[r²SCAN] WGe2 in I4/mmm, neutral Ge vacancy, Ge-rich: unrelaxed defect formation energy = 1.93 eV, total moment difference (final − initial) = 0.0 μB
[r2SCAN+rVV10 with HSE06 band edges] HfS2 in R-3m: p-type doping limit above the VBM = 0.38 eV, E_C − E_F at the n-type dopability limit = -1.08 eV
[r2SCAN with HSE06 band edges] Mg2SeS in P3m1, Mn on Mg's site, site 1b at 1/3 2/3 0.48: photoluminescence linewidth at 300 K for recombination of a conduction-band electron with the defect in charge state +1 = 0.37 eV
[r²SCAN] Ru4Si3 (017) in Pnma, top layer Ru4Si3, then Ru4Si3: workfunction = 4.86 eV
[HSE] mullite-type Al5O6(BO3), (010) facet, top layer Al, then half a plane of O, B, half a plane of O and 2 Al, from the bulk band edges: valence band maximum below the vacuum level = 9.19 eV
[r²SCAN] Ti2AlC MAX phase, isolated Se solute atom (remark: it replaces Al): solution energy at the solubility limit = 0.77 eV, change in volume on solute incorporation = -3.3 Å³ per solute atom
[r²SCAN] MgAuGa (10-10) in P-62m, top layer Mg, then Au: workfunction = 4.25 eV
[r2SCAN+rVV10] Ge4SeS3 in P-1, (001) surface, ending in 2 Ge over 2 S, from the bulk band edges: valence band maximum below the vacuum level = 4.93 eV
[HSE] 10H-carborundum in P3m1, As at the Si position, site 1c at 2/3 1/3 0.7: charge-state transition level (+/0) referenced to the VBM = 2.84 eV, charge-state transition level (+/0) under the CBM = 0.07 eV [experiment: SiC (4H, P63mc): defect level below the conduction band = 127 meV (for As, donor, cubic site)]
[r²SCAN] trinickel phosphide (101) in I-4, top layer half a plane of Ni, then Ni and NiP: workfunction = 4.85 eV
[HSE] β-silver vanadium trioxide in Cm, F at the O position, site 2a at 0.29 0 0.62 (remark: further charges may be stable): charge-state transition level (+/0) referenced to the VBM = 1.13 eV, charge-state transition level (+/0) under the CBM = 1.72 eV
[r2SCAN+rVV10 with HSE06 band edges] Sr4SbAsO in I4mm, vacancy on the Sr sublattice, site 4b at 0 0.5 0.16 (remark: further charges may be stable): charge-state transition level (-/2-) referenced to the VBM = 0.39 eV, charge-state transition level (-/2-) under the CBM = 1.35 eV